monoclinic RuO4 (ruthenium tetroxide) (C2/c, no. 15), (001)-plane biaxial strain: -2% | GW (G₀W₀@PBEsol) | calculated band gap 4.63 eV
rhombohedral TaSi6C3Ge4 (R3m, no. 160) | GGA-PBEsol | calculated band gap 0.00 eV
magnetite (Fe3O4) (Fd-3m), +2% uniaxial strain along [110] | r²SCAN | calculated band gap 0.00 eV
dry ice (carbon dioxide), under 1.5 GPa pressure | HSE06+D3 | calculated band gap 8.73 eV